First-principles data

crystal & symmetry & functional & spectral extent of optical hyperbolicity [eV] & average imaginary part of the interband relative permittivity (800–2500 nm) \\
\hline
Ba$_{2}$Cu$_{6}$GaSi & R$\bar{3}$m & r2SCAN & 0.00 & 38 \\
Au5Ga2Sn2 & C2/m & r2SCAN & 0.00 & 58 \\
Mg2Pt9Zn & P4/mmm & r2SCAN & 0.00 & 36 \\
Y$_{3}$Cu$_{2}$Ga$_{3}$ & Cmcm & r2SCAN & 0.00 & 37 \\
SrNiSnAs & Cmcm & r2SCAN & 0.00 & 28 \\
V$_{2}$PtN & R$\bar{3}$m & r2SCAN & 0.00 & 45 \\
AcMg$_{6}$In$_{2}$ & P4/mmm & r2SCAN & 0.00 & 50 \\
Ni$_{5}$AlB$_{2}$ & Immm & r2SCAN & 0.00 & 43 \\
Sc5Pt6Al & Immm & r2SCAN & 0.00 & 27 \\
Dy$_{2}$Pd$_{2}$Cd & P4/mbm & r2SCAN & 0.00 & 43 \\
Sc$_{2}$NiGa$_{8}$ & P4/mmm & r2SCAN & 0.00 & 37 \\
Mg$_{3}$Au$_{4}$Zn$_{2}$ & C2/m & r2SCAN & 0.00 & 45 \\
Zr2Ag2Al & Cmmm & r2SCAN & 0.00 & 35 \\
ScPt$_{5}$ & P$\bar{6}$2m & r2SCAN & 0.00 & 50 \\
YPdZn4 & Cmcm & r2SCAN & 0.00 & 54 \\
Pd$_{2}$AuSn$_{2}$ & P$\bar{3}$m1 & r2SCAN & 0.00 & 41 \\
ScMg2Rh & Cmcm & r2SCAN & 0.00 & 35 \\
Sc$_{4}$PdPt$_{2}$Ag & R$\bar{3}$m & r2SCAN & 0.00 & 26 \\
BaScMg$_{2}$ & P4/mmm & r2SCAN & 0.00 & 32 \\
La$_{2}$MgAl & P4/mmm & r2SCAN & 0.00 & 38 \\
BaMgPd & P4/nmm & r2SCAN & 0.00 & 35 \\
CaAu$_{2}$Si & Cmcm & r2SCAN & 0.00 & 29 \\
Ru3Ga2Ge & Cmmm & r2SCAN & 0.00 & 8.2 \\
Y5In4Ga & P4/mmm & r2SCAN & 0.00 & 33 \\